DFT results

According to r²SCAN, MoRh6Ge [P4/mmm] has an a-axis length of 3.824 Å, a unit cell dimension c of 7.651 Å, a D_calc of 11.67 g/cc, an average distance from each atom to its closest neighbor of 2.689 Å and a mean Ge–neighbor distance (12 nearest neighbors) of 2.718 Å.
According to r2SCAN+SOC, a cubic Zn2ZrSc(110) slab [Fm-3m, cubic] (thickness t = 9.3 Å) has a density of states N(E) averaged over approximately EF ± 0.2 eV of 0.866 states/eV per atom.